α-RbN3 [I4/mcm], Na substituting for Rb, 1 in 8 by BEEF-vdW => calculated widest DOS gap near the Fermi level E<sub>F</sub> 4.106 eV, calculated energy separation between the highest filled and lowest empty states 4.106 eV
Hf<sub>5</sub>Ga(010) slab [Cmmm, #65], t<sub>film</sub> = 19.6 Å by PET-MAD-S 1.6 (machine-learned potential) => surface formation energy 2.2 J m⁻²
Ta<sub>4</sub>VMo [P4/mmm, #123] by r2SCAN => density of states within about 0.2 eV of the Fermi energy 1.166 states/eV per atom
ordered Cs<sub>0.5</sub>Rb<sub>0.5</sub>C [Pnma, #62], V<sub>C</sub>[0] center, pure-element reservoirs, 32-atom supercell by LDA (remark: doubtful: it includes the strain energy of another functional's geometry) => E<sub>form</sub> 3.2 eV
Sr<sub>2</sub>PdCuAs<sub>2</sub>(11-20) slab [P-6m2, #187], t<sub>film</sub> = 4.2 Å by HSE06 (remark: doubtful) => density of states within about 0.2 eV of the Fermi energy 0.441 states/eV per atom
HfZrAg(110) slab [I4mm, #107], t<sub>film</sub> = 4.5 Å by r²SCAN+SOC (remark: doubtful: it includes the strain energy of another functional's geometry) => surface formation energy 1.8 J m⁻²
Ta3WMn2 [P4/mmm] by LDA => calculated band gap 0.0 eV
Ni7Cu2 [P-62m] by r2SCAN => mean atomic volume 11 Å³ per atom